Calculated properties

When intermetallic Nb₄W₃Mo₄ [C2/m, monoclinic] is calculated with HISS, the calculated band gap is 0.00 eV.